Simulation summary

| Formula | Space group | Method | Volume [Å³/atom] |
|---|---|---|---|
| AlH4 | #162 | r2SCAN+rVV10 | 11.8 |